Calculated properties

With HSE06 hybrid DFT, we obtain for SiGeC4N8 (P-43m) a density of 1.415 g/cm³, a mean distance to the nearest neighbour of 1.273 Å, a lattice constant a of 6.740 Å and a mean distance from Si to its 4 nearest neighbours of 1.674 Å.

With r2SCAN meta-GGA, we obtain for Ba2HfZr2O8 (C2/m) a density of 5.905 g/cm³, a mean distance to the nearest neighbour of 2.153 Å, a lattice constant a of 12.54 Å, a lattice constant b of 6.635 Å, a lattice constant c of 5.513 Å and a β of the conventional cell of 110.5 °.

With r2SCAN meta-GGA, we obtain for SnSi3Ge2C2 (Pm) a density of 4.907 g/cm³, a mean distance to the nearest neighbour of 2.059 Å, a lattice constant a of 5.421 Å, a lattice constant b of 2.694 Å, a lattice constant c of 8.632 Å and a β of the conventional cell of 92.27 °.

With HSE06 hybrid DFT, we obtain for Cd2STe (I-42d) a density of 5.314 g/cm³, a mean distance to the nearest neighbour of 2.634 Å, a lattice constant a of 6.227 Å, a lattice constant c of 12.40 Å and a mean distance from Te to its 4 nearest neighbours of 2.826 Å.

With r2SCAN meta-GGA, we obtain for Pt3NiSi8 (Pm-3m) a density of 7.876 g/cm³, a mean distance to the nearest neighbour of 2.402 Å, a lattice constant a of 5.679 Å, a mean distance from Ni to its 8 nearest neighbours of 2.373 Å and a mean distance from Pt to its 8 nearest neighbours of 2.489 Å.

With r2SCAN meta-GGA, we obtain for AgTeCl6 (Fm-3m) a density of 2.856 g/cm³, a mean distance to the nearest neighbour of 2.488 Å, a lattice constant a of 10.14 Å and a mean distance from Cl to its nearest neighbour of 2.472 Å.

Calculations on Ni6VNb (P-6m2) with r2SCAN meta-GGA yield a density of 8.975 g/cm³, a mean distance to the nearest neighbour of 2.481 Å, a lattice constant a of 5.022 Å, a lattice constant c of 4.202 Å, a mean distance from V to its 12 nearest neighbours of 2.531 Å and a mean distance from Nb to its 12 nearest neighbours of 2.544 Å.

Calculations on Zn6Rh3TaHf2 (Cmm2) with r2SCAN meta-GGA yield a density of 11.15 g/cm³, a mean distance to the nearest neighbour of 2.629 Å, a lattice constant a of 4.321 Å, a lattice constant b of 12.99 Å, a lattice constant c of 6.571 Å and a mean distance from Ta to its 14 nearest neighbours of 2.926 Å.